{"formula": "gaseous TaCl4(OMe)⁺", "case": "doublet, cation of: tetrachloro(methoxo)tantalum", "xc": "ωB97X-D3(BJ)", "shortest center-to-ligand Ta-Cl distance [Å]": 2.239, "longest Ta–Cl distance from the central atom to a ligand [Å]": 2.421, "Ta-O internuclear distance [Å]": 1.776, "smallest angle between two Ta–Cl bonds at the same Ta atom [°]": 63, "maximum Cl–Ta–Cl valence angle [°]": 143, "Cl-Ta-O bond angle (min.) [°]": 105}
{"formula": "gaseous TaCl4(NEt2)⁻", "case": "doublet, anion of: tetrachloro(diethylamido)tantalum", "xc": "ωB97X-D3(BJ)", "shortest center-to-ligand Ta-Cl distance [Å]": 2.368, "longest Ta–Cl distance from the central atom to a ligand [Å]": 2.434, "Ta-N internuclear distance [Å]": 1.965, "smallest angle between two Ta–Cl bonds at the same Ta atom [°]": 88, "maximum Cl–Ta–Cl valence angle [°]": 171, "Cl-Ta-N bond angle (min.) [°]": 94}
{"formula": "gaseous TaCl4(dmp)⁺", "case": "doublet, cation of: tetrachloro(3-dimethylaminopropyl)tantalum", "xc": "ωB97X-D3(BJ)", "remark": "the ion is at best metastable", "shortest center-to-ligand Ta-Cl distance [Å]": 2.230, "longest Ta–Cl distance from the central atom to a ligand [Å]": 2.293, "distance between the central Ta atom and a coordinating C atom [Å]": 2.692, "Ta-N internuclear distance [Å]": 2.349, "C-Ta-Cl bond angle (min.) [°]": 77, "θ_max(C–Ta–Cl) [°]": 168}
{"formula": "gaseous TaCl2(OH)3", "xc": "PBE0-D3(BJ)", "minimum Ta-Cl distance from the central atom to a ligand [Å]": 2.295, "d_max(Ta-Cl), center to ligand [Å]": 2.398, "minimum Ta-O distance from the central atom to a ligand [Å]": 1.858, "d_max(Ta-O), center to ligand [Å]": 1.897, "intrinsic atomic orbital charge on the central Ta [e]": 1.73, "atoms-in-molecules (AIM) charge of the central Ta atom [e]": 2.92}
{"formula": "gaseous TaCl3(NEtMe)⁻", "case": "singlet, anion of: trichloro(ethylmethylamido)tantalum", "xc": "ωB97X-D3(BJ)", "remark": "a ground state's spin is unsure", "shortest center-to-ligand Ta-Cl distance [Å]": 2.375, "longest Ta–Cl distance from the central atom to a ligand [Å]": 2.398, "Ta-N internuclear distance [Å]": 1.960, "smallest angle between two Ta–Cl bonds at the same Ta atom [°]": 92, "maximum Cl–Ta–Cl valence angle [°]": 157, "Cl-Ta-N bond angle (min.) [°]": 94}
{"formula": "gaseous TaCl2Br3", "case": "name: tribromodichlorotantalum", "xc": "ωB97X-D3(BJ)", "shortest center-to-ligand Ta-Cl distance [Å]": 2.267, "longest Ta–Cl distance from the central atom to a ligand [Å]": 2.309, "shortest center-to-ligand Ta-Br distance [Å]": 2.414, "longest Ta–Br distance from the central atom to a ligand [Å]": 2.460, "smallest angle between two Ta–Br bonds at the same Ta atom [°]": 90, "maximum Br–Ta–Br valence angle [°]": 119}